Ta segregated at the Σ5 (210)[001] symmetric tilt grain boundary in bcc W, one solute atom per 0.90 nm² by PBEsol (remark: the same calculation in r2SCAN missed its lab check) → segregation energy from a substitutional site in bulk W (negative if bound) (most stable site) -0.28 eV